{"formula": "amorphous InGaZnO4", "case": "In atom (with a share of the trapped electrons; neighbours O at 2.09, 2.20 and 2.22 Å; nearest metal Zn at 2.91 Å; 3.87 Å from the defect) at interstitial H (charge -1; as a hydroxyl; nearest metals Zn at 2.3 Å, Ga at 2.5 Å, Zn at 2.8 Å, Ga at 2.9 Å and Ga at 3.2 Å)", "xc": "r2SCAN ΔSCF", "remark": "not checked against measurements; a learned potential made the glass; it may ionize in a larger cell; metals trap two of the electrons, and in HSE06 such forms are almost never as stable as charge +1; includes a lasting rearrangement of the glass; without the cell's charged background, about 0.2 eV higher per unit of positive charge", "core-level In 3d binding-energy shift (relative to its element's mean in the defect-free film) [eV]": -0.74}